Computed values

bare (110) face of molybdenum, tetrakis(dimethylamido)hafnium adsorbed on a full inhibitor layer of trimethoxy(propyl)silane (bound by Si(nPr)(OMe)3 → SiC5H13O2* + CH2O* + ½ H2; 2.0 per nm²), 1.54 nm² supercell by transition-state theory on rev-vdW-DF2//r2SCAN+rVV10 (remark: not checked against measurements; with estimated vibrations) → log10(k_des/s⁻¹) for molecular desorption at 150 °C 12.7
TiN(100) (clean surface), bis(ethylbenzene)molybdenum adsorbed on a full inhibitor layer of bis(dimethylamino)dimethylsilane (bound by SiMe2(NMe2)2 → SiC4H12N* + C2H6N*; 1.1 per nm²), 1.78 nm² supercell by transition-state theory on rev-vdW-DF2//r2SCAN+rVV10 (remark: not checked against measurements; a structure isn't fully relaxed; with estimated vibrations) → log10(k_des/s⁻¹) for molecular desorption at 150 °C 11.9